{"formula": "Al2SiO5 on (0001)-oriented GaN", "case": "N atom (bonded to 1 Ge at 1.92 Å and 3 Ga at 1.96 to 2.02 Å; bonded to the added Ge; 1.5 Å into the GaN from the interface at the Ga face (0001) of GaN) at a Ga dangling bond (backed by three N) with Ge in place of the Ga (charge +1; spin moment 1 μB; 0.9 Å into the GaN from the interface at the Ga face (0001) of GaN) in a stack", "xc": "PBEsol ΔSCF on HSE06 geometries", "remark": "atoms' shifts narrowly missed their lab check; one small model of the interface", "N 1s ΔBE (initial-state part, ref. mean BE inside GaN without the defect) [eV]": 1.04, "core-hole screening term in the nitrogen 1s photoemission shift from the mean line inside the GaN before the defect is introduced [eV]": -0.12}
{"formula": "Si3N4 on the polar planes of Al0.25Ga0.75N", "case": "N atom (bonded to 2 Al at 1.83 to 2.02 Å and 2 Ga at 1.90 Å; 4.6 Å from the defect's centre; 1.3 Å into the Al0.25Ga0.75N from the interface at the N face (000-1) of Al0.25Ga0.75N) at an N vacancy (charge 0; spin moment 1 μB; 5.8 Å into the Al0.25Ga0.75N from the interface at the N face (000-1) of Al0.25Ga0.75N) in a stack", "xc": "PBEsol ΔSCF on HSE06 geometries", "remark": "atoms' shifts narrowly missed their lab check; one small model of the interface", "N 1s ΔBE, initial-state part (with defect minus without, same atom) [eV]": 0.69, "final-state contribution to the N 1s core-level shift relative to the same atom without the defect [eV]": 0.12}
{"formula": "pristine GaN (10-10) facet", "case": "N atom (bonded to N and O) of intact adsorbed N2O, coverage 1.01 × 10¹⁴ cm⁻²", "xc": "r2SCAN ΔSCF on r2SCAN+rVV10 geometries", "remark": "its lab check passed, but had no case like this", "N 1s initial-state shift vs. the substrate line [eV]": 2.40}